t-phase HfO2 (P42/nmc) with 6.25% Al (cation-site basis) and 1.56% compensating O vacancies (O-site basis) (lattice-matched to the polar phase's (111) plane under 0% biaxial strain, own minimum-energy orientation, cation disorder from a single Hf30Al2O63 SQS) was studied in LDA (remark: the same calculation in r2SCAN+rVV10 missed its lab check; the tetragonal cell is distorted, and is tetragonal only on average), where its energy referenced to the polar Pca21 film equals 20.0 meV per formula unit.

Within transition-state theory on r²SCAN+rVV10, the reaction [C6H13S]* + Ru(tmm)(CO)3 → [C6H13S]Ru(tmm)(CO)2* + CO (Ru(tmm)(CO)3 = tricarbonyl(trimethylenemethane)ruthenium) at a full inhibitor layer of hexanethiol (bound by HexSH → C6H13S* + ½ H2; 6.1 per nm²) on bare Cu(111) (1.48 nm² cell, gas at 10 Pa) (remark: not checked against measurements; a structure isn't fully relaxed; from a constrained structure, not a true saddle; its electronic state is in doubt; the final products' energy is unknown; with estimated vibrations) is found to have a log10 of the net rate per site in s⁻¹ at 150 °C, for this reaction in the absence of competing ones of -107.9, a log10 of the net rate per site in s⁻¹ at 250 °C, for this reaction in the absence of competing ones of -87.4 and a log10 of the net rate per site in s⁻¹ at 350 °C, for this reaction in the absence of competing ones of -73.4.

Within r²SCAN, WSi2 in I4/mmm (C11b structure, uniaxial [100] tension superimposed on a constant hydrostatic tensile stress of 2 GPa, other stress components relaxed, stress and strain relative to the hydrostatic state) (remark: past the first instability in r2SCAN) is found to have a minimum phonon frequency over q-points commensurate with a small supercell at a tensile strain of 15% (excluding acoustic modes at Γ, imaginary given as negative) of -2.07 THz.

Within PBEsol ΔSCF on r²SCAN+rVV10 geometries, a surface O atom (bonded to 3 Al, and to Hf of the adsorbate; 0.1 Å below the adsorbate-free surface's top heavy atom; one of 3 alike) beside intact adsorbed HfCl4 on bare α-Al2O3(0001) (coverage 0.73 per nm²) (remark: its lab check passed, but had no case like this; at best metastable, as a reacted form is lower) is found to have an O 1s binding energy (referenced to the vacuum level of the adsorbate-free surface, calibrated to one measured line) of 536.54 eV and an O 1s relative binding energy (substrate line set to zero) of 1.08 eV.

Within transition-state theory on r²SCAN+rVV10, HfCl4 adsorbed on bare TiC(100) (1.21 nm² cell) (remark: not checked against measurements) is found to have an activation energy of non-dissociative desorption at 250 °C (Arrhenius) of 2.72 eV, a log10 of the pre-exponential for desorption of the adsorbed molecule without reaction, in s⁻¹, at 250 °C of 18.3, a log10 of the molecular desorption rate constant in s⁻¹ at 150 °C of -14.1, a log10 of the molecular desorption rate constant in s⁻¹ at 250 °C of -7.9, a log10 of the molecular desorption rate constant in s⁻¹ at 350 °C of -3.7 and a log10 of the molecular desorption rate constant in s⁻¹ at 450 °C of -0.7.

An N atom (in C9H24NO3Si, which has no bond to the surface; bonded to 3 H and C; donating an H bond to O) of reacted (3-aminopropyl)triethoxysilane (turned into C9H24NO3Si (with H from the slab, with no bond to the surface)) on H-covered Ru(0001) (θ = 1 ML, fcc sites) (areal coverage of 0.63 per square nanometer) was studied in r²SCAN on r²SCAN+rVV10 geometries (remark: other products may be lower), where its ground-state Bader charge of N equals -1.25 e.

The etch step (*N)SiF3 + HF(g) + HF(g) → *NH + HF(g) + SiF4(g) (HF breaking the last Si-N back bond, with a second HF as the proton's relay; once the site has reacted with 2 HF) on amorphous Si3N4 with F and NH surface densities of 4.3 and 4.3 nm⁻², respectively (at the silicon atom originally bound to fluorine at 1.57, 1.57 and 1.58 Å and to nitrogen at 1.68 Å, with the 1.68 Å bond being cleaved, 1.16 nm² slab model) was studied in transition-state theory on RPBE//r²SCAN+rVV10 (remark: r2SCAN+rVV10 missed its lab check on barriers; a higher saddle may lie on the way; a lower adsorbed state, with the proton already passed, may exist; its edge-sharing tetrahedra may be unusually reactive; one patch of a glass that a learned potential made; one site of one small amorphous model; the reference surface relaxed to a lower form; the surface is metastable, as it has a lower form), where its log10(k/s⁻¹) for barrier crossing from the adsorbed state at 25 °C equals -8.1 and its log10(k/s⁻¹) for barrier crossing from the adsorbed state at 250 °C equals 0.1.

Within PBEsol on r²SCAN geometries, vacancy-mediated migration of Mg in TiSi2 in Fddd (substitutional on the Si site, paired with V_Si, lattice parameters a < b < c) (remark: not checked against measurements) is found to have a solute–vacancy binding energy (positive = attractive) of 0.48 eV.

gaseous SiCl2I2 (name: dichlorodiiodosilane) was studied in ωB97M-V without VV10//ωB97X-D3(BJ), where its net dipole moment equals 0.48 D.

A Ga atom (bonded to 5 O; to 6 O without the defect; 2.09 Å from the defect) at an O vacancy (charge +2; the missing O was bonded to 3 In and 1 Ga; nearest metals Ga at 2.1 Å, In at 2.2 Å, In at 2.6 Å, In at 2.6 Å and Ga at 3.3 Å) in amorphous In-Ga oxide (In:Ga = 2:1) was studied in r²SCAN (remark: such values missed their lab check; a learned potential made the glass), where its gallium-71 quadrupolar coupling C_Q equals -16.2 MHz and its EFG asymmetry parameter η equals 0.15.

vacant O site near the boundary between non-crystalline Al2O3 and non-crystalline InGaZn4O7 (0.7 Å from interface 1 in a-Al2O3, coordinated by 2 Al and 1 Zn, EF at the a-InGaZn4O7 VBM, chemical potential referenced to O2 molecules) was studied in HISS (remark: one site in one model; includes a wider rearrangement of the stack; not checked against measurements), where its formation energy for a defect charge of +1 equals 2.93 eV and its formation energy for a defect charge of 0 equals 6.03 eV.

Within scalar-relativistic r²SCAN, the Se–Se pair (neutral atoms, isolated) (lowest electronic state found, classical scattering by the repulsive part of the potential, Se striking Se at rest, by laboratory energy) (remark: not checked against measurements) is found to have a −(1/N)(dE/dx)_n at E = 200 eV of 418 eV Å², a −(1/N)(dE/dx)_n at E = 600 eV of 769 eV Å², a −(1/N)(dE/dx)_n at E = 2000 eV of 1410 eV Å² and a −(1/N)(dE/dx)_n at E = 6000 eV of 2210 eV Å².

Within ωB97M-V//ωB97X-D3(BJ), the gas-phase dissociation ReO3(OMe) → ReO3 + OCH3 (remark: not checked against measurements) is found to have a bond dissociation energy D_0 of 4.07 eV.

Within r²SCAN on HSE06 geometries, an O monovacancy (V_O) in bixbyite In2O3 in Ia-3 (charge +1, spin 1/2, about C1 symmetry, nucleus: In with 6 O at 2.12 to 2.23 Å, 6.75 Å from the atom with the most spin) (remark: probably depends on the cell's size) is found to have a quadrupolar coupling constant CQ of ¹¹⁵In of -105 MHz and a N↑ − N↓ in the atom's Voronoi cell of 0.007 electrons.

the reaction cyclo[C(CH3)CH2CH2CHCHCH]* → cyclo[C(CH3)CH2CHCHCHCH]* + H* on Mo(110) was studied in r²SCAN+rVV10//rev-vdW-DF2 (remark: not checked against measurements), where its ΔE of reaction with adsorbates at infinite separation equals -0.63 eV.

Within PBEsol, a Re monovacancy (V_Re) in Re2Al in I4/mmm (remark: the same calculation in r2SCAN missed its lab check on diffusion in compounds; the path's top is no true saddle, so the barrier is a little low) is found to have an activation energy for migration within the ab plane of 2.04 eV, a sum of defect formation energy and basal-plane migration barrier, stoichiometric crystal at 300 °C of 4.78 eV, a migration energy Em (∥ c) of 3.71 eV and an activation energy for diffusion along c (formation + migration), stoichiometric crystal at 300 °C of 6.45 eV.

Within RPBE at r²SCAN's lattice, a Sc dopant on a Si site complexed with interstitial H (Sc_Si–H_i) in 4H-SiC in P63mc (4H polytype, charge 0, Cs symmetry, local vibrational mode: the highest of 4, mainly a stretch of C-H) is found to have a harmonic wavenumber ν̃ of 3020 cm^-1.

SiBr2 adsorbed on Si-terminated Mo3Si(110) was studied in optB88-vdW//rev-vdW-DF2 (remark: the same calculation in rev-vdW-DF2 missed its lab check on binding energies; some starts fell apart, so it may be short-lived), where its G_ads (harmonic), 10 Pa, 200 °C equals -1.12 eV, its G_ads (harmonic), 10 Pa, 300 °C equals -0.85 eV and its G_ads (harmonic), 10 Pa, 400 °C equals -0.59 eV.

Within r²SCAN, O interstitial at the Σ5 (310)[001] symmetric tilt grain boundary in CsCl-type RhAl (solute concentration at the boundary of 1 atom/0.84 nm²) (remark: not checked against measurements) is found to have a Rice-Wang change in work of separation per solute atom, solute at its most stable site on either fracture surface (negative if embrittling) of -0.91 eV, a segregation-induced change in ideal work of fracture per unit area, solute at its most stable site on either fracture surface of -0.17 J/m2 and a fracture-surface segregation energy, lowest over the sites of both surfaces, relative to interstitial solute in bulk RhAl (negative = attractive) of -3.91 eV.

wurtzite-type GaN with magnesium substituted on 16.7% and titanium on 16.7% of the cation sites (zero stress, one Ga32Mg8Ti8N48 special quasirandom structure (SQS)) was studied in HSE06 (remark: this method missed its lab check), where its calculated Eg (counting any defect levels) equals 2.9 eV.

Within HSE06 on r²SCAN geometries, an In atom (bonded to 7 O at 2.17 to 2.44 Å) in amorphous In-Ga-Zn-O (In:Ga:Zn = 10:1:1) (no defects, quench #3) (remark: such values missed their lab check, which had only other elements; a learned potential made the glass) is found to have a ¹¹⁵In NMR quadrupolar coupling parameter C_Q of -125 MHz.

Within ωB97M-V//ωB97X-D3(BJ), the gas-phase reaction CH3CH2OH + SiF(OSiH3)3 → HF + Si(OSiH3)3(OCH2CH3) (second reactant: a molecular model of a fluoride; surface modeled: silica) is found to have an Eckart tunneling coefficient of the highest-lying transition state at 100 °C of 1.1, an Eckart tunneling coefficient of the highest-lying transition state at 200 °C of 1.1, an Eckart tunneling coefficient of the highest-lying transition state at 300 °C of 1 and an Eckart tunneling coefficient of the highest-lying transition state at 400 °C of 1.

Within r²SCAN, an O atom (bonded to 1 In and 2 Ga; 2.70 Å from the defect) at an O vacancy holding one H (charge -1; as H on metal; the missing O was bonded to 2 In and 1 Ga; nearest metals In at 1.8 Å, Ga at 2.1 Å, In at 2.4 Å, In at 3.5 Å and Ga at 3.5 Å) in amorphous InGaZnO4 cooled from the melt at 270 K/ps (remark: not checked against measurements; a learned potential made the glass; it may ionize in a larger cell; metals trap two of the electrons, and in HSE06 such forms are almost never as stable as charge +1; without the cell's charged background, about 0.2 eV higher per unit of positive charge; with the core hole its sign may differ) is found to have an O 1s binding energy shift in the initial-state approximation, relative to the O mean in the pristine film of 0.68 eV and a change in the atom's initial-state O 1s binding energy on introducing the defect of -0.15 eV.

Within LDA + Kubo-Greenwood on PBEsol geometries, randomly located aluminum vacancy defects (V_Al) in Pd2Al3 in P-3m1 (concentration 10% on the aluminum sublattice, 6.0 per 100 sites overall, frozen ions, orientationally averaged) (remark: not checked against measurements) is found to have a residual electrical resistivity of 53.0 μΩ-cm and a ρ_res/c (c = defect concentration) of 8.8 μΩ cm per % of sites.